Simulation summary

| formula | case | theory | spin magnetic moment within the atom-centered spheres of the NH2 at 7.94 fs into the trajectory [μ_B] | spin magnetic moment within the atom-centered spheres of the NH2 at 16.9 fs into the trajectory [μ_B] | spin magnetic moment within the atom-centered spheres of the NH2 at 30.4 fs into the trajectory [μ_B] | spin magnetic moment within the atom-centered spheres of the NH2 at 48.4 fs into the trajectory [μ_B] | spin magnetic moment within the atom-centered spheres of the NH2 at 70.9 fs into the trajectory [μ_B] | spin magnetic moment within the atom-centered spheres of the NH2 at 97.9 fs into the trajectory [μ_B] |
|---|---|---|---|---|---|---|---|---|
| GaN (10-10) bearing one NH2 on every topmost Ga atom and one H on every topmost N atom | recoil ejection of NH2 from the surface, recoil: 4.192 eV to whole NH2, direction: outward normal, surface attachment: 1 N-Ga bond, depth of group's N below highest atom: 0.73 Å, cell: 0.99 nm², temperature: 0 K, one trajectory | r²SCAN molecular dynamics | 0.00 | 0.00 | 0.40 | 0.54 | 0.58 | 0.60 |